MgMnPt4Au2N2 (I4/mmm)
functional: PET-OMat-S (machine-learned potential)
remark: not the ground state
formation enthalpy: 0.0 eV per atom

Pd3Ni3Ge2Si (P-62m)
functional: MACE-MPA-0 (machine-learned potential)
B_0: 161 GPa

YNbO₄ (No. 141), +1.5% shear deformation between [100] and [001]
functional: DFT-PBEsol
remark: without LO-TO splitting
ω_max(Γ): 896 cm⁻¹
lab value: unstrained YNbO4 (M fergusonite (monoclinic), C2/c): highest zone-centre phonon = 815 cm⁻¹ (powder, Raman-active modes only, Raman spectroscopy)

K₃H₂F (No. 164)
functional: DFT (r2SCAN)
formation enthalpy: -1.2 eV per atom

La3SbAs2 (Immm)
functional: DFT (r2SCAN)
remark: without LO-TO splitting
ω_max(Γ): 157 cm⁻¹

BaVO₂ (No. 166)
functional: DFT (r2SCAN)
remark: not the ground state; without LO-TO splitting
ω_max(Γ): 417 cm⁻¹

beta-Sn (I41/amd), -3.6% uniaxial strain along [100]
functional: DFT (r2SCAN)
density of states within about 0.2 eV of the Fermi energy: 0.438 states/eV per atom
mean Fermi speed: 13.44 10⁵ m/s
direction-averaged ω_p: 9.153 eV
direction-averaged ρλ: 8.580 10⁻¹⁶ Ω m²
uniaxial tensile stress (negative in compression): -1.108 GPa

CrB-type YGe (Cmcm), +1.2% shear strain between [010] and [100]
functional: SevenNet-0 (machine-learned potential)
remark: without LO-TO splitting
ω_max(Γ): 155 cm⁻¹